crystal  case  theory  remark  result
amorphous InGaZnO4 with a surface OH density of 6.9 nm⁻²  W atom (in C8H18N2W; bonded to 2 N, and to 2 O of the surface) of the adsorbed product of the step O-H* + O-W(NtBu)2(NMe2)* → (O)2W(NtBu)2* + HNMe2 (earlier: W(NtBu)2(NMe2)2 binds at O-H and loses NMe2 as HNMe2), at a coverage of 0.86/nm²  HSE06 ΔSCF on r2SCAN+rVV10 geometries  its lab check passed, but had no case like this; one small patch, and a learned potential made the glass; the surface is metastable, as it has a lower form; its calibration, in a metal, may not carry over; the product may have lower forms; less sure for a transition metal in a compound  W 4f7/2 BE (vs. E_vac of the adsorbate-free surface, one-point calibration to experiment) 38.88 eV
uncovered (110) face of tungsten  surface W atom (bonded to 10 W, and to C of the adsorbate; level with the adsorbate-free surface's top heavy atom) beside reacted COS (split into CO (on W) and S (on W)), at a coverage of 0.88/nm²  PBEsol ΔSCF on r2SCAN+rVV10 geometries  its lab check passed, but had no case like this; other products may be lower  W 4f7/2 binding energy (referenced to the Fermi level, calibrated to one measured line) 31.20 eV; W 4f7/2 BE shift from the substrate signal -0.19 eV